Compound  Case  Method  Force pulling the OH back (at 6.34 fs) [eV/Å]  Force pulling the OH back (at 13.87 fs) [eV/Å]  Force pulling the OH back (at 22.73 fs) [eV/Å]  Force pulling the OH back (at 33.23 fs) [eV/Å]  Force pulling the OH back (at 46.73 fs) [eV/Å]  Force pulling the OH back (at 61.73 fs) [eV/Å]
4H-SiC(0001), with one OH on each top Si atom  recoil ejection of OH from the surface, kick along the outward normal to the group OH as a whole, which has 1 O-Si bond to the surface and whose O lies 0.41 Å below the highest atom, 0.98 nm² cell at 0 K, one trajectory after a recoil of 6.957 eV  r2SCAN molecular dynamics  4.22  3.04  1.73  0.98  0.49  0.28